Formula	Symmetry	Case	Method	Result	experiment
BaSnS2	R-3, no. 148	-	hybrid DFT (HSE06)	computed least direct gap 3.07 eV; computed band gap with spin-orbit coupling 2.98 eV; density 4.09 g/cm³; energy above competing phases 73 meV/atom	BaSnS2 (monoclinic, P21/c): band gap = 2.4 eV, density = 4.6298 g/cm³ (X-ray density)
Ta5Cu3	I4/mcm, no. 140	-	DFT (r2SCAN)	net magnetic moment 0.00 μB per atom	-
KYNb6Cl18	R3, no. 146	-	r²SCAN+rVV10	bulk modulus 27 GPa	-
K3Au	Pnma, no. 62	-	r²SCAN+rVV10	net magnetic moment 0.00 μB per atom	-
NaAgGa2O4	Pc, no. 7	-	hybrid DFT (HSE06)	computed least direct gap 2.96 eV; computed band gap with spin-orbit coupling 2.57 eV; density 5.13 g/cm³; energy above competing phases 19 meV/atom	-
ordered CsIn0.5Ga0.5F3	R3, no. 146	(2-1-13) surface plane	r²SCAN+rVV10	surface energy 0.39 J/m²	-
RbBaTaNb4O9	P4mm, no. 99	-	DFT (r2SCAN)	net magnetic moment 0.00 μB per atom	-
Sr4GdSn11O16	P1, no. 1	-	DFT (r2SCAN)	density 5.77 g/cm³; energy above competing phases 162 meV/atom; cohesive energy 4.81 eV/atom	-